{"formula": "palladium monosilicide(001) slab", "sg": "P213, No. 198", "case": "4.9 Å film", "xc": "DFT (PBEsol)", "remark": "doubtful: it includes the strain energy of another functional's geometry", "surface energy γ [J/m2]": 0.8}
{"formula": "tetragonal YOCl", "sg": "P4/nmm", "case": "(100) surface, 7.8 Å film", "xc": "DFT (PBE)", "⟨dNN⟩ [Å]": 2.409, "slab thickness between the outermost nuclei [Å]": 6.098, "shortest nearest-neighbor distance [Å]": 2.158}
{"formula": "Ga2HfZrP4F2", "sg": "Imm2", "xc": "PET-MAD-S 1.6+D3(BJ) (machine-learned potential)", "cell volume per atom [A^3/atom]": 19}
{"formula": "SnBi(001) slab", "sg": "Cmce, No. 64", "case": "13.0 Å film", "xc": "DFT (PBE)", "work function Φ [eV]": 3.9}
{"formula": "Ru3Rh", "sg": "Pm-3m, No. 221", "xc": "PBEsol+D3(BJ)-ATM", "remark": "doubtful", "alloy formation energy referenced to the Fm-3m phases of ruthenium and rhodium [meV per atom]": -11.14}
{"formula": "Nb2CAl", "sg": "R-3m, No. 166", "case": "Ga dopant on an Al site (Ga_{Al}), 25% Ga", "xc": "DFT-LDA", "electronic DOS in a window of about ±0.4 eV centered on the Fermi energy [states/eV per atom]": 0.522}
{"formula": "Li9Al4(100) slab", "sg": "P-1, No. 2", "case": "8.7 Å film", "xc": "DFT-LDA", "electronic DOS in a window of about ±0.2 eV centered on the Fermi energy [states/eV per atom]": 0.437}
{"formula": "ordered In0.25Ga0.5Al0.25P", "sg": "Amm2, No. 38", "case": "neutral P on the In site (P_{In}), 32-atom cell", "xc": "MS2", "calculated largest gap near EF [eV]": 1.025, "calculated ε(lowest unoccupied) − ε(highest occupied) [eV]": 0.169}
{"formula": "ScZrGa2Ge2", "sg": "Amm2", "case": "(010) surface, 7.7 Å film", "xc": "DFT-LDA", "work function Φ [eV]": 4.1}
{"formula": "Ag5Pb2O6", "sg": "P-31m, No. 162", "xc": "DFT (PBEsol)", "electronic DOS in a window of about ±0.4 eV centered on the Fermi energy [states/eV per atom]": 0.110}
{"formula": "chalcopyrite copper gallium diselenide", "case": "neutral Ga on the Cu site (Ga_{Cu}), 32-atom cell, from the pure elements", "xc": "DFT (PBEsol)", "formation energy E_f [eV]": 1.5}
{"formula": "Ba2Ti6O13", "sg": "C2/m, No. 12", "case": "Cl dopant on an O site (Cl_{O}) (site 1 of 7), 7.69% Cl", "xc": "DFT (PBE)", "length of lattice vector a [Å]": 15.69, "unit-cell edge length b [Å]": 3.985, "lattice parameter c [Å]": 9.352, "average distance from the dopant site to its 2 nearest neighbors [Å]": 2.506, "relative change in volume per atom [%]": 6.891}